Computed values

* SnSiO4 [I-4], ε_[100] = -1.2%, uniaxial: DFT-HSE06 theoretical smallest valence-to-conduction band gap at the same k-point 5.441 eV, strain energy E_s 0.525 meV per atom, σ_uniaxial (tensile > 0) -0.465 GPa